With r2SCAN+rVV10, we obtain for BeBr$_{2}$CsH (P2$_{1}$2$_{1}$2$_{1}$) a net magnetization of 0.00 μB per atom.
With DFT (r2SCAN), we obtain for KCoS2 (I-4m2) a net magnetization of 0.00 μB per atom.
Calculations on B$_{3}$DyMo (P2$_{1}$/m) with DFT (PBE) (remark: 4f moments left out) yield a net magnetization of 0.00 μB per atom.
Calculations on O$_{3}$TiV (R3c) with PBE+U yield a net magnetization of 0.00 μB per atom.
With HSEsol, we obtain for Cs2AgGaBr6 (I-42m) a net magnetization of 0.00 μB per atom.
With DFT (r2SCAN), we obtain for LiNbNi$_{2}$O$_{6}$ (R3) a net magnetization of 0.00 μB per atom.
Calculations on Cr$_{2}$H$_{6}$Na (Fm-3m) with DFT (r2SCAN) yield a net magnetization of 0.00 μB per atom.
With r2SCANh, we obtain for Al$_{2}$O$_{7}$SrY$_{2}$ (I4/mmm) a net magnetization of 0.00 μB per atom.
Calculations on Ba2NbN3 (Cmc21) with DFT (r2SCAN) yield a net magnetization of 0.00 μB per atom.
Calculations on neodymium tantalate (Pnma) with r2SCAN+rVV10 (remark: 4f moments left out) yield a net magnetization of 0.00 μB per atom.
Calculations on B$_{3}$Co$_{2}$Ta$_{3}$Te (C2/m) with r2SCAN+rVV10 yield a net magnetization of 0.00 μB per atom.
With DFT (r2SCAN), we obtain for Au$_{5}$Mn$_{4}$Sn$_{4}$ (P-43m) a net magnetization of 1.33 μB per atom.
Calculations on Ge$_{2}$O$_{6}$Ti (Pnnm) with DFT (r2SCAN) yield a net magnetization of 0.00 μB per atom.
With r2SCAN+U, we obtain for Cd2CrO4 (Fd-3m) (remark: the magnetic order is undecided) a net magnetization of 0.29 μB per atom.
Calculations on Al$_{4}$CoGaZr (P4/mmm) with DFT (r2SCAN) yield a net magnetization of 0.00 μB per atom.
With DFT (r2SCAN), we obtain for PRhTi (Pnma) a net magnetization of 0.00 μB per atom.